| Formula | Space group | Case | experimental value | Theory | Result |
|---|---|---|---|---|---|
| monoclinic Pt2NiIn | No. 12 | - | - | PET-OMat-S (machine-learned potential) | minimum optical phonon frequency ω_min at the Γ point (imaginary modes negative) 95.29 cm^-1 |
| orthorhombic TiCoPtRu | No. 47 | - | - | MACE-MPA-0 (machine-learned potential) | minimum optical phonon frequency ω_min at the Γ point (imaginary modes negative) 110.0 cm^-1 |
| hexagonal-diamond Ge | No. 194 | +3.6% biaxial strain in the (10-10) plane, other dimensions held | - | PBE | minimum optical phonon frequency ω_min at the Γ point (imaginary modes negative) 55.68 cm^-1 |
| trigonal PbZnSSe | No. 156 | - | - | PBE | minimum optical phonon frequency ω_min at the Γ point (imaginary modes negative) 29.02 cm^-1 |
| trigonal ordered Cd0.125Hg0.125Zn0.75S | No. 156 | - | - | PBEsol | minimum optical phonon frequency ω_min at the Γ point (imaginary modes negative) 20.24 cm^-1 |
| rutile (TiO2) | - | +0.5% biaxial strain in the (001) plane | - | AM05 | minimum optical phonon frequency ω_min at the Γ point (imaginary modes negative) -73.78 cm^-1 |
| cubic AgMnSi | No. 216 | - | - | SevenNet-l3i5 (machine-learned potential) | minimum optical phonon frequency ω_min at the Γ point (imaginary modes negative) 142.3 cm^-1 |
| orthorhombic ordered Cd0.25Zn0.5Hg0.25Se0.5Te0.5 | No. 35 | - | - | SevenNet-0+D3(BJ) (machine-learned potential) | minimum optical phonon frequency ω_min at the Γ point (imaginary modes negative) 28.77 cm^-1 |
| trigonal ordered HgS0.75Se0.25 | No. 156 | - | - | Stillinger-Weber (force field) | minimum optical phonon frequency ω_min at the Γ point (imaginary modes negative) 35.07 cm^-1 |
| trigonal Ta2VN3 | No. 143 | - | - | MACE-MPA-0 (machine-learned potential) | minimum optical phonon frequency ω_min at the Γ point (imaginary modes negative) 91.93 cm^-1 |
| WMoS4 | - | sheet, +1.6% uniaxial strain along a shortest lattice vector | - | GFN1-xTB (tight binding) | minimum optical phonon frequency ω_min at the Γ point (imaginary modes negative) 113.7 cm^-1 |
| cubic Na3Bi | No. 225 | - | - | PET-OMat-S (machine-learned potential) | minimum optical phonon frequency ω_min at the Γ point (imaginary modes negative) 67.33 cm^-1 |
| hexagonal MoPb2 | No. 180 | - | - | PBE | minimum optical phonon frequency ω_min at the Γ point (imaginary modes negative) 43.24 cm^-1 |
| 1T-HfSe2 | P-3m1 | -4.5% biaxial strain in the (0001) plane, other dimensions held | - | PBE+D3(BJ) | minimum optical phonon frequency ω_min at the Γ point (imaginary modes negative) 113.2 cm^-1 |
| B2 CoFe | - | -2% biaxial strain in the (001) plane | - | MEAM (force field) | minimum optical phonon frequency ω_min at the Γ point (imaginary modes negative) 285.8 cm^-1 |
| monoclinic HfO2 | - | - | HfO2 (monoclinic, P21/c): refractive index = 1.88 (film, at 630 nm, sputtered 120 min, 410 nm thick, spectrophotometry); HfO2 (phase not stated): electronic permittivity = 4 (refractive index squared) | PBEsol | minimum optical phonon frequency ω_min at the Γ point (imaginary modes negative) 118.2 cm^-1; mean electronic dielectric constant ε_∞ 4.892; orientationally averaged refractive index in the long-wavelength limit 2.212 |
| rhombohedral Au5Sb | No. 155 | - | - | MACE-MPA-0 (machine-learned potential) | minimum optical phonon frequency ω_min at the Γ point (imaginary modes negative) 26.91 cm^-1 |
| rhombohedral ordered In0.5Ga0.5P0.5As0.5 | No. 160 | +0.75% uniaxial strain along [0001] | - | r2SCAN | minimum optical phonon frequency ω_min at the Γ point (imaginary modes negative) 64.48 cm^-1 |
| GeTe | - | two-dimensional crystal | - | LDA | minimum optical phonon frequency ω_min at the Γ point (imaginary modes negative) 23.02 cm^-1 |
| trigonal ordered Ga0.75Al0.25N | No. 156 | - | - | PET-MAD-S 1.6 (machine-learned potential) | minimum optical phonon frequency ω_min at the Γ point (imaginary modes negative) 110.0 cm^-1 |
| HfTi4N5 | I4/m | - | - | PET-OMat-S (machine-learned potential) | minimum optical phonon frequency ω_min at the Γ point (imaginary modes negative) 157.4 cm^-1 |
| tetragonal NiRu | No. 123 | on the lattice of NiFe | - | r2SCAN | minimum optical phonon frequency ω_min at the Γ point (imaginary modes negative) 218.8 cm^-1 |
| Ba2SrZr3O9 | Cmmm | - | - | rigid-ion Morse (force field) | minimum optical phonon frequency ω_min at the Γ point (imaginary modes negative) 72.16 cm^-1 |
| tausonite (SrTiO3) | - | +4.5% biaxial strain in the (001) plane, other dimensions held | unstrained SrTiO3 (Pm-3m): electronic permittivity = 6.2 (from n squared) | PBE | minimum optical phonon frequency ω_min at the Γ point (imaginary modes negative) -310.9 cm^-1; mean electronic dielectric constant ε_∞ 6.513 |